DFT results

At the harmonic transition-state theory on rev-vdW-DF2 level, the elementary step MoF₆* + H* ⟶ MoF₅* + HF* on H-precovered Mo(110) at 10.7 H per nm² (1.12 nm² surface supercell) (remark: this method missed its lab check on clean surfaces' barriers; a bond is so stretched that an adsorbate may be little more than its pieces; an adsorbed state may be short-lived; a ligand has nearly left the adsorbed molecule; may be too fast, as any rise to the separated fragments isn't counted) shows a log10(k_f/s⁻¹) at 200 °C, per site at unit coverages of -0.3, a log10(k_f/s⁻¹) at 300 °C, per site at unit coverages of 1.9 and a log10(k_f/s⁻¹) at 400 °C, per site at unit coverages of 3.5.

According to harmonic transition-state theory on optB88-vdW//rev-vdW-DF2, the reaction cyclo[C(C)CCHC(CC)CHCH]* → CCHC(CC)CHCHCC* on Ru(0001) precovered with 9.8 O per nm² (1.02 nm² cell) (remark: the same calculation in rev-vdW-DF2 missed its lab check on clean surfaces' barriers; the layer rearranges into a higher form than its reference, and a lower one may exist) has a log10 of the forward rate constant in s⁻¹ at 200 °C of 1.9, a log10 of the forward rate constant in s⁻¹ at 300 °C of 4.1 and a log10 of the forward rate constant in s⁻¹ at 400 °C of 5.6.